First-principles data

Formula	Symmetry	Method	Largest absolute integrated magnetization in any Ru atomic sphere [Bohr magnetons]
RuKCs2O4	I-4, No. 82	HSE06	0.49